VHfO₄ [No. 12] by r2SCAN+U => free path beyond which half of the heat is carried at 300 K by the Boltzmann equation in r2SCAN+U 55.6 nm, share of the heat-carrying phonons' scattering that is by four-phonon collisions at 300 K by the Boltzmann equation in r2SCAN+U 7.9 %